With r²SCANh, we obtain for a neutral copper interstitial in tetragonal BaAlGeF in P4/nmm, #129 (supercell size: 32 atoms) (remark: doubtful) a cell spin magnetic moment of 0.250 μB and a largest on-site spin moment of 0.028 μB.
With HSE06 hybrid DFT, we obtain for carbon incorporated on the nitrogen sublattice (6-fold site) in orthorhombic Ca3NbN3 in Cmcm, #63 (substitution level 1/12) (remark: doubtful) a cell spin magnetic moment of 0.001 μB and a largest on-site spin moment of 0.245 μB.
With HSE12s, we obtain for a neutral tungsten interstitial in orthorhombic WMo2VSe8 in Pmm2, #25 (supercell size: 24 atoms) a cell spin magnetic moment of 4.302 μB and a largest on-site spin moment of 2.224 μB.
Calculations on a neutral cadmium interstitial in triclinic H8CdCuO4Cl4 in P-1, #2 (supercell size: 36 atoms) with vdW-DF-cx yield a cell spin magnetic moment of 0.000 μB and a largest on-site spin moment of 0.000 μB.
With DFT (PBEsol), we obtain for a neutral hydrogen interstitial in rhombohedral BaLa2RuO6 in R-3, #148 (supercell size: 40 atoms) a cell spin magnetic moment of 7 μB and a largest on-site spin moment of 1.130 μB.
With DFT (PBEsol), we obtain for strontium incorporated on the scandium sublattice in 2H-ScCuO2 (substitution level 1/8) a cell spin magnetic moment of 0.998 μB and a largest on-site spin moment of 0.104 μB.
With MS0, we obtain for Ga substituting for Ge in GeO2 in Pnma (1 in 8) a cell spin magnetic moment of 1 μB and a largest on-site spin moment of 0.374 μB.
Calculations on cobalt incorporated on the ruthenium sublattice in cubic ZrRuIrAl in F-43m, #216 (substitution level 1/8) with DFT-LDA (remark: doubtful) yield a cell spin magnetic moment of 0.400 μB and a largest on-site spin moment of 0.365 μB.
Calculations on aluminum incorporated on the titanium sublattice in tetragonal TiSnS4 in I-4, #82 (substitution level 1/5) with DFT (PBEsol) (remark: doubtful: the moment doesn't fit the electron count, so bands are partly filled on this k-mesh) yield a cell spin magnetic moment of 0.709 μB and a largest on-site spin moment of 0.063 μB.
Calculations on a neutral Ca vacancy in Rb2CaMgSb2 in P-4m2 (24-atom cell) with r²SCAN+D3(BJ)-ATM yield a cell spin magnetic moment of 2 μB and a largest on-site spin moment of 0.275 μB.
With DFT (PBEsol), we obtain for tin incorporated on the zinc sublattice (site 2 of 2) in triclinic CdHg2Zn2Te5 in P1, #1 (substitution level 1/6) (remark: doubtful) a cell spin magnetic moment of 0.222 μB and a largest on-site spin moment of 0.034 μB.
With DFT (PBEsol), we obtain for neutral nickel on the cobalt site in orthorhombic Rb2Co2NiS4 in Fmmm, #69 (supercell size: 36 atoms) a cell spin magnetic moment of 7 μB and a largest on-site spin moment of 0.902 μB.
Calculations on a neutral H interstitial in PbP2O6 in P21/c (72-atom cell) with WC yield a cell spin magnetic moment of 1 μB and a largest on-site spin moment of 0.103 μB.
With DFT (PBEsol), we obtain for orthorhombic Ba12Sr3P2Te13 in Fmm2, #42 (small pair separation) (remark: doubtful: the moment doesn't fit the electron count, so bands are partly filled on this k-mesh) a cell spin magnetic moment of 1.035 μB and a largest on-site spin moment of 0.625 μB.
Calculations on Li substituting for Pt in half-Heusler TiPtGe in F-43m (1 in 8) with r²SCAN+D3(BJ)-ATM yield a cell spin magnetic moment of 1 μB and a largest on-site spin moment of 0.132 μB.
Calculations on a neutral titanium vacancy (site 3 of 3) in tetragonal Ti5Co4Pd in P4/mmm, #123 (supercell size: 40 atoms) with DFT (PBEsol) (remark: doubtful) yield a cell spin magnetic moment of 8.089 μB.